* Mg2O8Sn3 (C2/m, #12): r²SCAN Hill shear modulus 55.41 GPa, Young's modulus (Voigt–Reuss–Hill average) 145.3 GPa, ν_VRH 0.311, longitudinal wave velocity of the polycrystalline aggregate 6.079 km/s, transverse elastic wave velocity in the polycrystal 3.182 km/s